r²SCAN+U run on Sr5Cr3O12F (P21, No. 4) finished: one-dimensional rms displacement of Sr atoms at 0 K = 0.043 Å, one-dimensional rms displacement of Cr atoms at 0 K = 0.040 Å, one-dimensional rms displacement of O atoms at 0 K = 0.067 Å, one-dimensional rms displacement of F atoms at 0 K = 0.075 Å